## Al2ZrO5 [Cmcm], +1% biaxial strain in the (001) plane
GW (G₀W₀@r²SCAN) results
calculated minimum vertical band gap: 7.202 eV